Calculated properties

compound & space group & case & method & electronic DOS in a window of about ±0.2 eV centered on the Fermi energy [states/eV per atom] \\
\hline
Hf2VC3 & I4/mmm & (110) facet, 9.0 Å film & rev-vdW-DF2 & 0.301 \\